- trigonal Ti1 W2 in P-3m1, #164, (0001) facet, t_film = 13.7 Å: GGA-PBEsol surface energy σ 3.97 J/m^2
- trigonal Ge2 Sr1 in P-3m1, #164, (11-20) facet, t_film = 6.2 Å: GGA-PBEsol surface energy σ 0.71 J/m^2
- NaCl-type LuSe, (110) facet, t_film = 11.9 Å: PBE+D4 (remark: doubtful: it includes the strain energy of another functional's geometry) surface energy σ 1.04 J/m^2
- orthorhombic Co1 Ni1 Si1 in Pnma, #62, (100) facet, t_film = 9.8 Å: PET-OMat-S (machine-learned potential) surface energy σ 2.14 J/m^2
- tetragonal Mo1 Ni4 in I4/m, #87, (001) facet, t_film = 5.3 Å: GGA-PBEsol surface energy σ 2.99 J/m^2
- orthorhombic Ag1 Au2 in Immm, #71, (010) facet, t_film = 6.1 Å: GGA-PBEsol surface energy σ 1.17 J/m^2
- hexagonal N3 Nb2 Ta1 in P-6m2, #187, (11-20) facet, t_film = 5.9 Å: GGA-PBEsol surface energy σ 3.24 J/m^2
- quartz (SiO2) in P3_221, #154, (0001) facet, t_film = 5.5 Å: rigid-ion Morse (force field) surface energy σ 2.65 J/m^2 [measured: SiO2 (quartz, P3121): mean surface energy 0.78 J/m² (powder)]